Formula & Case & Method & Remark & Initial-state Ge 2p binding-energy shift caused by the defect (mean over 2 atoms 4.0 Å from the defect's centre, the lower in value of 2 sorts there) [eV] & Initial-state Ge 2p binding-energy shift caused by the defect (one atom 4.0 Å from the defect's centre, the higher in value of 2 sorts there) [eV] \\
\hline
Al₂O₃/Ge(001) stack & Ge dangling bond (backed by three Ge) with N in place of the Ge (charge 0; 1.1 Å into the Ge from the interface; nearest its centre are N at 0.0 Å, Ge at 1.9 Å and Ge at 1.9 Å) in a stack & PBEsol on HSE06 geometries & atoms' shifts narrowly missed their lab check; one small model of the interface & -0.01 & 0.02 \\